Q: What does DFT (PBEsol) give for a 3-atom Cu cluster on TiN(111), with a full layer of O in the places of the next N (lowest form found, unreacted with the surface) (remark: the same calculation in r2SCAN+rVV10 missed its lab check; an idealized termination)?
A: The average adatom–adatom binding energy per atom of the cluster, isolated-adatom reference (positive = attractive) is 0.44 eV, the E_(N−1) + E$_{1}$ − E$_{N}$ (adsorbed clusters and isolated adatom) is 1.52 eV, the formation energy per atom relative to the bulk metal is 1.63 eV and the average binding energy per atom of the supported cluster, free-atom reference (positive = bound) is 2.45 eV.

Task: estimate the DFT (PBEsol) result for the Ru_2 cluster on W(110) with a 1/2 ML (2×1) O overlayer in threefold hollows (lowest-energy structure found, surface reactions included) (remark: the same calculation in r2SCAN+rVV10 missed its lab check; it reacts with the surface, and a lower structure may well be missing).
Answer: average adatom–adatom binding energy per atom of the cluster, isolated-adatom reference (positive = attractive) 0.23 eV, formation energy per atom relative to the bulk metal 1.52 eV and average binding energy per atom of the supported cluster, free-atom reference (positive = bound) 6.25 eV

Task: estimate the r2SCAN+rVV10 result for Ag2 cluster on Co(0001) (lowest-lying isomer found, unreacted with the support) (remark: this method missed its lab check).
Answer: average adatom–adatom binding energy per atom of the cluster, isolated-adatom reference (positive = attractive) 0.06 eV, E_(N−1) + E$_{1}$ − E$_{N}$ (adsorbed clusters and isolated adatom) 0.12 eV, formation energy per atom relative to the bulk metal 0.28 eV and average binding energy per atom of the supported cluster, free-atom reference (positive = bound) 2.89 eV

Q: What does DFT (PBEsol) give for a 5-atom Pd cluster on bare θ-TaN(0001), ending in Ta (lowest form found, unreacted with the surface) (remark: the same calculation in r2SCAN+rVV10 missed its lab check; a larger cell may hold a lower, longer shape)?
A: The average adatom–adatom binding energy per atom of the cluster, isolated-adatom reference (positive = attractive) is 0.05 eV, the E_(N−1) + E$_{1}$ − E$_{N}$ (adsorbed clusters and isolated adatom) is 0.07 eV, the formation energy per atom relative to the bulk metal is -1.02 eV, the average binding energy per atom of the supported cluster, free-atom reference (positive = bound) is 5.47 eV and the ΔE of fission into supported clusters of size 3 and 2 is 0.14 eV.

Task: estimate the r2SCAN+rVV10 result for a 4-atom Mo cluster on α-cristobalite SiO2(101) with 4.9 Si-CH3 per nm² (lowest form found, unreacted with the surface) (remark: this method missed its lab check; rests on an intact structure that is metastable against reacting with the surface).
Answer: average adatom–adatom binding energy per atom of the cluster, isolated-adatom reference (positive = attractive) 1.98 eV, E_(N−1) + E$_{1}$ − E$_{N}$ (adsorbed clusters and isolated adatom) 3.50 eV and ΔE of fission into supported clusters of size 2 and 2 2.72 eV

Task: estimate the HSE06+D3(BJ)//r2SCAN+rVV10 result for a 6-atom Ru cluster on bare MgO(100) (lowest form found, unreacted with the surface) (remark: the same calculation in r2SCAN+rVV10 missed its lab check; the program warned about an electronic state).
Answer: average adatom–adatom binding energy per atom of the cluster, isolated-adatom reference (positive = attractive) 2.08 eV, average binding energy per atom of the supported cluster, free-atom reference (positive = bound) 3.38 eV and ΔE of fission into supported clusters of size 4 and 2 3.80 eV

Q: What does RPBE give for Co4 cluster on Pt(111) (lowest-lying isomer found, unreacted with the support) (remark: the same calculation in r2SCAN+rVV10 missed its lab check)?
A: The average adatom–adatom binding energy per atom of the cluster, isolated-adatom reference (positive = attractive) is 0.28 eV, the E_(N−1) + E$_{1}$ − E$_{N}$ (adsorbed clusters and isolated adatom) is 0.38 eV, the formation energy per atom relative to the bulk metal is 0.66 eV, the average binding energy per atom of the supported cluster, free-atom reference (positive = bound) is 3.69 eV and the ΔE of fission into supported clusters of size 2 and 2 is 0.89 eV.

Task: estimate the RPBE result for In2 cluster on Ta(110) (lowest-lying isomer found, unreacted with the support) (remark: the same calculation in r2SCAN+rVV10 missed its lab check).
Answer: average adatom–adatom binding energy per atom of the cluster, isolated-adatom reference (positive = attractive) 0.06 eV, E_(N−1) + E$_{1}$ − E$_{N}$ (adsorbed clusters and isolated adatom) 0.12 eV and average binding energy per atom of the supported cluster, free-atom reference (positive = bound) 2.47 eV